A B atom (in B2H6; bonded to 4 H) of reacted B2H6 (rearranged) on OH-terminated m-HfO$_2$($\bar{1}$11) (terminal OH: 2.3 nm⁻², bridging OH: 2.3 nm⁻²) (adsorbate coverage of 0.76 per nm²) was studied in r²SCAN ΔSCF on r²SCAN+rVV10 geometries (remark: its lab check passed, but had no case like this; other products may be lower), where its core-level B 1s binding energy (from the vacuum level of the adsorbate-free surface, calibrated to one measured line) equals 193.83 eV.
A B atom (in BCl2; bonded to 2 Cl, and to O of the surface) of the adsorbed product of the step O-H* + BCl3 → O-BCl2* + HCl on a-SiO$_2$ functionalized with OH at 4.1 groups/nm² (adsorbate coverage of 0.69 per nm²) was studied in HSE06 ΔSCF on r²SCAN+rVV10 geometries (remark: its lab check passed, but had no case like this; one small patch, and a learned potential made the glass; the surface is metastable, as it has a lower form; the product may have lower forms), where its core-level B 1s binding energy (from the vacuum level of the adsorbate-free surface, calibrated to one measured line) equals 199.39 eV.
A B atom (in BH; bonded to H, and to 3 Ir of the surface) of reacted BH3 (split into BH (on Ir) and 2 × H (on Ir)) on bare Ir(111) (coverage 0.98 per nm²) was studied in PBEsol ΔSCF on r²SCAN+rVV10 geometries (remark: its lab check passed, but had no case like this; other products may be lower), where its core-level B 1s binding energy (from the Fermi level, calibrated to one measured line) equals 188.75 eV.
Within r²SCAN ΔSCF on r²SCAN+rVV10 geometries, a B atom (bonded to 4 H and B; 1.9 Å above the adsorbate-free surface's top heavy atom) of intact adsorbed B2H6 on Mo(110), with half a layer of O in threefold hollows (2×1) (coverage 0.89 per nm²) (remark: its lab check passed, but had no case like this; at best metastable, as a reacted form is lower) is found to have a core-level B 1s binding energy (from the Fermi level, calibrated to one measured line) of 190.03 eV.